Computed values

WC run on RuIr₂MnV₂ [I4mm] (remark: doubtful: it includes the strain energy of another functional's geometry) finished: mixing energy relative to V₂MnRu₃ and V₂MnIr₃ in the P4/mmm structure = -3.720 meV/atom